[derived from perturbation theory for the dielectric response (r2SCAN)] rhombohedral tin disulfide (SnS2) [R-3m]: largest principal refractive index = 2.73, average Born effective charge of Sn = 3.85 e
[derived from perturbation theory for the dielectric response (r2SCAN)] rhombohedral SrBi2Te4 [R-3m]: largest principal refractive index = 3.92, average Born effective charge of Bi = 4.82 e
[derived from perturbation theory for the dielectric response (r2SCAN)] orthorhombic zirconium nitride iodide (ZrNI) [Ama2]: largest principal refractive index = 2.61, largest principal value of Z*(Zr) = 6.59 e
[derived from perturbation theory for the dielectric response (r2SCAN)] monoclinic ScTeCl [C2/m]: largest principal refractive index = 2.79, largest principal value of Z*(Sc) = 4.27 e
[derived from perturbation theory for the dielectric response (r2SCAN)] CaPbPoTe [P4/mmm]: largest principal refractive index = 4.33, average Born effective charge of Pb = 6.04 e
[derived from perturbation theory for the dielectric response (r2SCAN)] orthorhombic PdSiS [Pca21]: largest principal refractive index = 4.23, average Born effective charge of Pd = -1.60 e
[derived from perturbation theory for the dielectric response (r2SCAN)] KSbTe2 [Fd-3m]: largest principal refractive index = 3.45, average Born effective charge of Sb = 5.31 e
[derived from perturbation theory for the dielectric response (r2SCAN)] monoclinic TlTaOI4 [C2]: largest principal refractive index = 2.87, largest principal value of Z*(Ta) = 8.44 e
[derived from perturbation theory for the dielectric response (r2SCAN)] rhombohedral thallium bismuth selenide (TlBiSe2) [R-3m]: largest principal refractive index = 4.12, average Born effective charge of Bi = 5.90 e
[derived from perturbation theory for the dielectric response (r2SCAN)] TaNCl2 [Imm2]: largest principal refractive index = 2.97, largest principal value of Z*(Ta) = 6.41 e
[derived from perturbation theory for the dielectric response (r2SCAN)] Pb3Sb2Te2S4 [R-3m]: largest principal refractive index = 4.39, average Born effective charge of Pb = 4.62 e
[derived from perturbation theory for the dielectric response (r2SCAN)] orthorhombic bismuth selenochloride (BiSeCl) [Pnma]: largest principal refractive index = 3.30, average Born effective charge of Bi = 4.89 e
[derived from perturbation theory for the dielectric response (r2SCAN)] hexagonal K2HfTe3 [P63/mcm]: largest principal refractive index = 3.83, largest principal value of Z*(Hf) = 11.13 e
[derived from perturbation theory for the dielectric response (r2SCAN)] CsPbPSe4 [Pnma]: largest principal refractive index = 2.57, average Born effective charge of Pb = 3.36 e
[derived from perturbation theory for the dielectric response (r2SCAN)] tetragonal NiSi3P4 [I-42m]: largest principal refractive index = 4.07, average Born effective charge of Ni = -3.13 e
[derived from perturbation theory for the dielectric response (r2SCAN)] thallium indium disulfide-II: largest principal refractive index = 3.24, average Born effective charge of In = 4.05 e
[derived from perturbation theory for the dielectric response (r2SCAN)] Zr(OH)2F2·5H2O [P-1]: largest principal refractive index = 1.57, largest principal value of Z*(Zr) = 5.41 e
[derived from perturbation theory for the dielectric response (r2SCAN)] demicheleite-(Cl) (bismuth sulfochloride) [Pnma]: largest principal refractive index = 2.82, average Born effective charge of Bi = 4.13 e
[derived from perturbation theory for the dielectric response (r2SCAN)] CsUVO6 [P21/c]: largest principal refractive index = 2.04, largest principal value of Z*(V) = 5.81 e
[derived from perturbation theory for the dielectric response (r2SCAN)] AgNbCl6 [R-3]: largest principal refractive index = 2.38, largest principal value of Z*(Nb) = 7.07 e
[derived from perturbation theory for the dielectric response (r2SCAN)] monoclinic InTeBr [P21/c]: largest principal refractive index = 2.55, average Born effective charge of In = 2.52 e
[derived from perturbation theory for the dielectric response (r2SCAN)] Ruddlesden-Popper Ba2ZrS4: largest principal refractive index = 2.58, largest principal value of Z*(Zr) = 7.75 e
[derived from perturbation theory for the dielectric response (r2SCAN)] tetragonal perovskite barium zirconium sulfide: largest principal refractive index = 2.90, largest principal value of Z*(Zr) = 7.66 e